{"compound": "HfFeB4", "space_group": "Cmmm, No. 65", "system": "(010) facet, thickness t = 9.0 Å", "method": "HSE06 hybrid DFT", "electronic density of states near the Fermi level (within about 0.2 eV) [states/eV per atom]": 0.124}
{"compound": "Sc6Zn2Cd3Si", "space_group": "Amm2, No. 38", "method": "DFT (PBEsol)", "E_form [eV/atom]": -0.40}
{"compound": "YNi2SiP", "space_group": "I4mm, No. 107", "system": "neutral V_Si defect, supercell size: 25 atoms, reference: pure elements", "method": "DFT (PBEsol)", "defect formation enthalpy ΔH_f [eV]": 2.79}
{"compound": "Ag2In3Sn2", "space_group": "C2/m, No. 12", "system": "(100) facet, thickness t = 8.3 Å", "method": "r2SCAN meta-GGA", "remark": "doubtful: the cells may differ in a second way, such as a distortion that only some of them made, so their differences needn't come from the stated change", "surface energy σ [J/m^2]": 0.40}
{"compound": "Y2AuAg3", "space_group": "P4mm, No. 99", "system": "(110) facet, thickness t = 10.4 Å", "method": "SOGGA", "remark": "doubtful", "electronic density of states near the Fermi level (within about 0.2 eV) [states/eV per atom]": 0.614}
{"compound": "Al2SSe2", "space_group": "Imm2, No. 44", "method": "MACE-MPA-0 (machine-learned potential)", "volume [Å³/atom]": 24.7}
{"compound": "ScPdGa5", "space_group": "P4/mmm, No. 123", "system": "neutral V_Pd defect, supercell size: 28 atoms", "method": "DFT (PBEsol)", "electronic density of states near the Fermi level (within about 0.4 eV) [states/eV per atom]": 0.348}
{"compound": "Mg5Zn3", "space_group": "P63/mcm, No. 193", "system": "Sn_Zn defect, on 1 of 12 sublattice sites", "method": "HSE06 hybrid DFT", "electronic density of states near the Fermi level (within about 0.4 eV) [states/eV per atom]": 0.326}
{"compound": "CaInBr3", "space_group": "Cmcm, No. 63", "method": "HSE06 hybrid DFT", "calculated lowest direct band-gap energy E_dir [eV]": 4.191}
{"compound": "Mg3CdSe4", "space_group": "P-43m", "method": "HSE06 hybrid DFT", "calculated largest eigenvalue gap in the neighborhood of the Fermi level [eV]": 2.990, "calculated HOMO-LUMO gap [eV]": 2.990}
{"compound": "TiSi6C7", "space_group": "Imm2, No. 44", "method": "r2SCAN+rVV10", "E_form [eV/atom]": -0.30}
{"compound": "Ge2Si3", "space_group": "I-4m2, No. 119", "method": "r2SCAN meta-GGA", "lattice constant a [Å]": 3.910, "lattice parameter c [Å]": 27.62}
{"compound": "Hf3TiS8", "space_group": "R-3m, No. 166", "method": "TASK", "harmonic mean of the directional hole effective masses [m_0]": 0.390}
{"compound": "Cu5Au3In", "space_group": "Imm2, No. 44", "method": "HISS", "calculated energy band gap [eV]": 0.00}
{"compound": "Ca2RuSi2", "space_group": "C2/m, No. 12", "system": "(010) facet, thickness t = 4.3 Å", "method": "DFT (PBEsol)", "workfunction [eV]": 2.52}
{"compound": "alpha-SrSiO3", "system": "Na_Sr defect (site 2 of 2), on 1 of 6 sublattice sites", "method": "r2SCAN meta-GGA", "lattice constant a [Å]": 12.36, "cell length b [Å]": 7.175, "lattice parameter c [Å]": 10.85, "average bond length at the dopant site (8 nearest neighbors) [Å]": 2.710, "change in average atomic volume [%]": 0.118}
{"compound": "stannite Cu2ZnSiTe4", "space_group": "I-42m, No. 121", "system": "C_Si defect, on 1 of 5 sublattice sites", "method": "HSE06 hybrid DFT", "remark": "doubtful: it includes the strain energy of another functional's geometry", "ΔE_sub [eV]": 3.87}
{"compound": "La3Pt2NiIn3", "space_group": "P31m", "method": "r2SCAN meta-GGA", "lattice constant a [Å]": 7.688, "lattice parameter c [Å]": 4.124}
{"compound": "Ba2Se3", "space_group": "I41md, No. 109", "system": "(110) facet, thickness t = 8.6 Å", "method": "HSE06 hybrid DFT", "surface energy σ [J/m^2]": 0.33}
{"compound": "PtAu2", "space_group": "P-3m1, No. 164", "system": "(10-11) facet, thickness t = 11.6 Å", "method": "DFT-LDA", "remark": "doubtful: it includes the strain energy of another functional's geometry", "surface energy σ [J/m^2]": 1.97}
{"compound": "Zr2TaSe5Te", "space_group": "P1, No. 1", "system": "neutral V_Ta defect, supercell size: 36 atoms, reference: pure elements", "method": "r2SCAN+D3(BJ)", "defect formation enthalpy ΔH_f [eV]": 2.83}
{"compound": "FeCo2Ni", "space_group": "P4mm, No. 99", "method": "PBEsol+DMFT", "calculated energy band gap [eV]": 0.00}
{"compound": "Y2Sc3InN6", "space_group": "P3m1, No. 156", "system": "C_N defect (site 2 of 6), on 1 of 18 sublattice sites", "method": "r2SCAN meta-GGA", "calculated largest eigenvalue gap in the neighborhood of the Fermi level [eV]": 0.584, "calculated HOMO-LUMO gap [eV]": 0.000}
{"compound": "BiSbTe3", "space_group": "Pmn21, No. 31", "system": "isolated sheet, 2L", "method": "r2SCAN+D3(BJ)", "average electron effective mass [m_0]": 0.15}
{"compound": "Cd2ZnTe3", "space_group": "P1, No. 1", "system": "Al_Zn defect (site 2 of 2), on 1 of 4 sublattice sites", "method": "MACE-MPA-0 (machine-learned potential)", "ΔE_sub [eV]": 0.59}
{"compound": "Ba3Se2Po", "space_group": "P-3m1, No. 164", "method": "r2SCAN+D3(BJ)-ATM", "calculated energy band gap [eV]": 1.75}
{"compound": "Hf3ZrFe4", "space_group": "P4/mmm, No. 123", "method": "MACE-MPA-0 (machine-learned potential)", "polycrystalline shear modulus in the Voigt-Reuss-Hill approximation [GPa]": 76.51, "aggregate Young's modulus Y (VRH) [GPa]": 195.0, "stiffness matrix element C11 [GPa]": 270.4, "stiffness matrix element C12 [GPa]": 80.32, "stiffness matrix element C13 [GPa]": 80.90, "stiffness matrix element C33 [GPa]": 271.5}
{"compound": "YSc2Al", "space_group": "P4/mmm, No. 123", "system": "neutral Al_Sc defect, supercell size: 32 atoms, reference: pure elements", "method": "r2SCAN+rVV10", "defect formation enthalpy ΔH_f [eV]": -0.54}
{"compound": "BaFeRhP2", "space_group": "I-4m2, No. 119", "system": "neutral Rh_Fe defect, supercell size: 25 atoms, reference: pure elements", "method": "PET-OMat-S (machine-learned potential)", "defect formation enthalpy ΔH_f [eV]": -0.64}
{"compound": "IrRh3", "system": "thin film exposing the (111) face, approximately 11 Å thick, with Sb on the outermost Ir sites", "method": "DFT (PBEsol)", "electronic density of states near the Fermi level (within about 0.2 eV) [states/eV per atom]": 1.284}
{"compound": "SrCaNiZn", "space_group": "R3m, No. 160", "method": "MACE-MPA-0 (machine-learned potential)", "bulk modulus B [GPa]": 26}
{"compound": "CaAg4P2", "space_group": "Cmmm, No. 65", "system": "neutral V_P defect, supercell size: 35 atoms, reference: pure elements", "method": "HSE06 hybrid DFT", "remark": "doubtful: it includes the strain energy of another functional's geometry", "defect formation enthalpy ΔH_f [eV]": 0.21}